Ni at the Σ11 symmetric tilt grain boundary of bcc Mo with boundary plane (113) and tilt axis [1-10], most stable site, solute coverage of 1 atom per 0.99 nm²; DFT (r2SCAN); shortest Ni–Mo interatomic distance involving the solute: 2.43 Å; net atomic charge of the Ni solute (Bader): -0.75 e; V<sub>Vor</sub>(Ni solute): 13.9 Å^3